Simulation summary

With RPBE ΔSCF on r2SCAN+rVV10 geometries, we obtain for a surface Co atom (bonded to 9 Co, and to C of the adsorbate; 0.2 Å above the adsorbate-free surface's top heavy atom; one of 2 alike) beside intact adsorbed Mo(CO)6 on bare Co(0001) (coverage 1.19 per nm²) (remark: its lab check passed, but had no case like this; its calibration, in a metal, may not carry over; at best metastable, as a reacted form is lower; about the mean of a spin-split line) a BE(Co 2p3/2) relative to the Fermi edge with single-line experimental calibration of 778.19 eV. Calculations on a surface Co atom (bonded to 7 Si, and to Cl of the adsorbate; 0.5 Å below the adsorbate-free surface's top heavy atom; one of 2 alike) beside reacted SOCl2 (split into OS (on Co and Si) and 2 × Cl (on Co and Si)) on CoSi₂(111) without adsorbates, its outer trilayer consisting of one Co plane between two Si planes (at a coverage of 0.91/nm²) with PBEsol ΔSCF on r2SCAN+rVV10 geometries (remark: its lab check passed, but had no case like this; its calibration, in a metal, may not carry over; other products may be lower) yield a BE(Co 2p3/2) relative to the Fermi edge with single-line experimental calibration of 778.34 eV. With PBEsol ΔSCF on r2SCAN+rVV10 geometries, we obtain for a Co atom (bonded to 7 C, and to Cu of the surface) of intact adsorbed CoCp(CO)2 on adsorbate-free Cu (111) facet (at a coverage of 1.14/nm²) (remark: its lab check passed, but had no case like this; its calibration, in a metal, may not carry over; less sure for a transition metal in a compound) a BE(Co 2p3/2) relative to the Fermi edge with single-line experimental calibration of 779.17 eV.